crystal, space group, case, functional, remark, result
MoP2, Cmc21, "Ta substituting for Mo, 1 in 12", DFT-PBEsol, -, energy of substitution -0.05 eV
RhAg7, No. 225, "Zn at the Ag position (next to 12 Ag), 3.57% Zn", DFT-HSE06, -, "near-Fermi-level density of states (DOS, window half-width ≈ 0.4 eV) 0.290 states/eV per atom"
BaAu2SiSe4, No. 23, "Sb at the Si position, 1 in 4", DFT (LDA), doubtful: it includes the strain energy of another functional's geometry, energy of substitution 1.76 eV
Li2CdSb, -, "(110) film, about 7 Å thick", DFT-r2SCAN, -, "near-Fermi-level density of states (DOS, window half-width ≈ 0.2 eV) 0.294 states/eV per atom"